Calculated properties

According to DFT-r2SCAN, an In atom (with a share of the trapped electrons; neighbours O at 2.12, 2.12, 2.16 and 2.50 Å; nearest metal Zn at 2.69 Å; 1.7 Å from the defect) at an O vacancy with one H 2.5 Å away (charge -1; as H on metal; the missing O was bonded to 2 In and 2 Zn; the metals nearest to the vacant site are In at 1.7 Å, Zn at 1.8 Å, In at 2.1 Å, Zn at 2.3 Å and Ga at 3.4 Å) in InGaZnO₄ in a low-density amorphous state at 5.24 g/cm³ (remark: such values missed their lab check, which had only other elements; a learned potential made the glass; it may ionize in a larger cell; metals trap two of the electrons, and in HSE06 such forms are almost never as stable as charge +1) has a ¹¹⁵In NQCC (C_Q) of -312 MHz and an electric-field-gradient (EFG) asymmetry η of 0.54.

According to DFT-HSE06, Si on As's site next to a vacancy of B in cubic BAs in F-43m (in its lowest form at each charge) (remark: not checked against measurements) has a lowest principal value of the force dipole tensor at defect charge q = 0 (positive when it dilates the crystal) of -5.1 eV, a second-largest principal component of the elastic dipole tensor for charge state 0 (positive if the defect expands the lattice) of 0.0 eV and a largest principal value of the elastic dipole tensor in charge state 0 (positive for lattice expansion) of 0.0 eV.

According to r2SCAN+rVV10, wurtzite GaN doped with 33.3% Nd on the cation sites (zero stress, one Ga₃₂Nd₁₆N₄₈ special quasirandom structure (SQS)) (remark: not checked against measurements) has a thickness-extensional coupling factor squared, k_t² of 4.4 %.

At the r2SCAN+rVV10 level, Zn-substituted rocksalt CaO (1 Zn_Ca per 16-f.u. cell) (stress-free I4mm crystal, a ≤ b ≤ c along the pseudocubic cell edges) (remark: not checked against measurements; functionals give different space groups; includes local shifts around the defects) shows a mean Ca polar displacement along the a axis of 0.000 Å, a b component of the average Ca polar displacement of 0.000 Å, an average polar displacement of Ca along c of 0.001 Å and a point-charge polarization with formal ionic charges of 0.3 μC/cm2.

At the r2SCAN+rVV10 level, a Zr atom (in C6H17N3Zr; bonded to 3 N and C, and to 2 O of the surface) of the adsorbed product of the step O-Zr(NMe2)3* + O → O-Zr(NMe2)2(NMeCH2)* + OH (earlier: Zr(NMe2)4 binds at O-H and loses NMe2 as HNMe2) on silanol-terminated SiO₂ (α-cristobalite, (101) face) with 4.9 single ≡Si–OH sites per nm² (at a coverage of 0.61/nm²) (remark: the product may have lower forms) shows a shortest Zr–N bond of 2.04 Å, a largest bonded Zr–N distance of 2.23 Å, a length of the Zr–C bond of 2.55 Å, a shortest Zr–O bond length to the surface of 2.01 Å, a longest Zr–O(surf) bond length of 2.55 Å and a z − z(top heavy atom of the adsorbate-free surface) of 1.3 Å.

According to PBE0-D3(BJ) on r2SCAN+rVV10 geometries, the reaction Ge-S + HCl → Ge-Cl + H-S of one molecule with one Ge-S bond in GeS₂ (amorphous) (minimum from a search over such bonds) (remark: barely checked against measurements; a learned potential made the glass; probably about 0.2 eV too low, to judge by coupled cluster on molecules; the molecule may have easier ways to react; the attacked bond doesn't fully break) has a reaction barrier measured from the free molecule and the empty glass of -0.09 eV.

According to DFT-r2SCAN, a Zn atom (bonded to 3 O and 1 H; to 4 O without the defect; 1.81 Å from the defect) at interstitial H (charge -1; as H on metal; nearest metals Zn at 1.7 Å, Zn at 1.8 Å, Zn at 2.8 Å, Zn at 3.0 Å and In at 3.0 Å) in amorphous In-Ga-Zn oxide (In:Ga:Zn = 1:1:2) (remark: not checked against measurements; a learned potential made the glass; usually not the lowest form at this charge; without the cell's charged background, about 0.2 eV higher per unit of positive charge; with the core hole its sign may differ) has an initial-state chemical shift of the Zn 1s binding energy from its mean in the defect-free film of -0.25 eV and an initial-state zinc 1s core-electron binding energy minus that of the same atom without the defect of -0.09 eV.

At the DFT-r2SCAN level, an O atom (bonded to 1 Ga and 2 Zn; to 2 Ga and 2 Zn without the defect; 3.23 Å from the defect) at interstitial H (charge -1; as a hydroxyl; nearest metals Zn at 2.2 Å, Zn at 2.5 Å, Ga at 2.7 Å, Ga at 2.8 Å and Ga at 3.0 Å) in amorphous Ga-Zn oxide (Ga:Zn = 1:1) (remark: not checked against measurements; a learned potential made the glass; metals trap two of the electrons; without the cell's charged background, about 0.2 eV higher per unit of positive charge; with the core hole its sign may differ) shows an initial-state chemical shift of the O 1s binding energy from its mean in the defect-free film of -0.17 eV and an initial-state oxygen 1s core-electron binding energy minus that of the same atom without the defect of 0.00 eV.